Simulation summary

wurtzite AlN doped with Ge (18.8% of cation sites), charge-compensated by cation vacancies (6.25% of cation sites), stress-free, one quasi-random Al36Ge9N48 cell, lowest unconstrained path found for polarization reversal in 48 formula units by HSE06 on r2SCAN+rVV10 geometries (remark: not checked against measurements) → polarization switching barrier 67.1 meV per formula unit
CH$_{3}$CH$_{2}$CH$_{2}$CH$_{2}$* → CH$_{3}$CH$_{2}$CH$_{2}$CH* + H* on the Si-terminated tetragonal WSi$_{2}$(112) surface by rev-vdW-DF2 (remark: the barrier may be too low, as DFT didn't follow the whole path) → C-H bond length in the transition state (breaking bond) 1.76 angstrom, magnitude of the imaginary frequency at the transition state in the rigid-slab approximation 705 cm^-1, q$_{ads}$(TS), net Bader charge -1.08 e, zero-point energy contribution to the forward activation barrier -0.17 eV
*Al(CH$_{3}$O)I$_{2}$ → *Al(CH$_{3}$O)I + *I on Al$_{3}$Ta(110) (Al-terminated) by harmonic transition-state theory on RPBE//rev-vdW-DF2 → log10 of the forward rate coefficient in s⁻¹ at 200 °C 8.6, log10 of the forward rate coefficient in s⁻¹ at 300 °C 9.3, log10 of the forward rate coefficient in s⁻¹ at 400 °C 9.8, log10 k$_{b}$ (s⁻¹ per site, unit coverages) at 300 °C 11.6, log10 of the reactive sticking probability at 300 °C 0.0
wurtzite Al0.75Sc0.25N with Ga on 16.7% of the cation sites, stress-free, one quasi-random Al28Sc12Ga8N48 cell by r2SCAN+rVV10 → mean Al charge state from Bader partitioning, positive for electron loss 2.50 e, mean Ga charge state from Bader partitioning, positive for electron loss 1.65 e, mean Sc charge state from Bader partitioning, positive for electron loss 1.89 e, mean N charge state from Bader partitioning, positive for electron loss -2.20 e
Si(110) with one H atom bonded to every first-layer Si atom, reaction Si-H* + MoO2Cl2 → Si-MoO2Cl* + HCl (ligand exchange on a hydrogen-ended surface), 1.25 nm² cell by HSE06-D3(BJ)//r2SCAN+rVV10 (remark: not checked against measurements) → adsorption energy before reaction (negative if bound) -0.49 eV, reaction energy ΔE, separated reactants → separated products 0.48 eV, product-complex energy relative to the separated reactants (products adsorbed, not yet desorbed) 0.28 eV, energy needed to release the adsorbed product into the gas phase 0.19 eV
Ti(HBr)(NH$_{2}$)Br$_{3}$(ads) on TiN(100) with N/Ti termination by RPBE//rev-vdW-DF2 (remark: the same calculation in rev-vdW-DF2 missed its lab check; a bond is so stretched that an adsorbate may be little more than its pieces; some starts fell apart, so it may be short-lived) → formation energy (reference phases: Ti(s), HBr(g), NH$_{3}$(g), H$_{2}$(g)) -5.95 eV
InGaZnO$_{4}$ (amorphous), In atom (bonded to 5 O; to 6 O without the defect; 2.75 Å from the defect) at an O vacancy holding one H (charge -1; as H on metal; the missing O was bonded to 1 In and 3 Ga; nearest metals Ga at 2.0 Å, Ga at 2.2 Å, Ga at 2.5 Å, In at 2.5 Å and In at 2.9 Å) by HSE06 on r2SCAN geometries (remark: such values missed their lab check, which had only other elements; a learned potential made the glass; metals trap two of the electrons, and in HSE06 such forms are almost never as stable as charge +1) → C_Q(¹¹⁵In) 323 MHz
gas-phase reaction GeCl3(NEt2) → GeCl3(NHEt) + C2H4 by transition-state theory on r2SCAN-D4//PBE0-D3(BJ) (remark: not checked against measurements) → log10 of the first-order rate coefficient at the high-pressure limit, in s⁻¹, at 200 °C -16.7, log10 of the first-order rate coefficient at the high-pressure limit, in s⁻¹, at 300 °C -11.4, log10 of the first-order rate coefficient at the high-pressure limit, in s⁻¹, at 400 °C -7.7
coherently strained Pt on Au(111) by rev-vdW-DF2 (remark: the same calculation in r2SCAN+rVV10 missed its lab check on wetting; the program warned about an electronic state) → −E$_{ads}$ per atom for the first monolayer, relative to free atoms (positive = bound) 5.44 eV
rhombohedral BaO$_{3}$Ti, Cr on the Ba site (Cr$_{\mathrm{Ba}}$) by r2SCAN with HSE06 band edges (remark: less sure for a partly filled d or f shell; the host's gap is unsure; this method missed its lab check) → (4+/3+) defect level above the top of the valence band 0.61 eV, (4+/3+) defect level below the bottom of the conduction band 3.35 eV, (3+/1+) defect level above the top of the valence band 1.68 eV, (3+/1+) defect level below the bottom of the conduction band 2.28 eV, (1+/0) defect level above the top of the valence band 2.79 eV, (1+/0) defect level below the bottom of the conduction band 1.17 eV
the reaction C2H5* → C2H4* + H* on Al/Sc-terminated Al3Sc(111) by harmonic transition-state theory on rev-vdW-DF2 (remark: this method missed its lab check on barriers) → log10 of the forward rate coefficient in s⁻¹ at 200 °C 6.4, log10 of the forward rate coefficient in s⁻¹ at 300 °C 7.7, log10 of the forward rate coefficient in s⁻¹ at 400 °C 8.7, log10 k$_{b}$ (s⁻¹ per site, unit coverages) at 300 °C 6.8
α-cristobalite SiO2(101) with 4.9 single silanols per nm², reaction O-H* + YCp3 → O-Y(C5H5)2* + CpH (first ligand exchange), 1.63 nm² cell by transition-state theory on r2SCAN+rVV10 (remark: this method missed its lab check on barriers; the products lie above the transition state) → log10 k (s⁻¹) for barrier crossing from the adsorbed state, 100 °C 5.6, log10 k (s⁻¹) for barrier crossing from the adsorbed state, 200 °C 7.1, log10 k (s⁻¹) for barrier crossing from the adsorbed state, 300 °C 8.1, log10 k (s⁻¹) for barrier crossing from the adsorbed state, 400 °C 8.8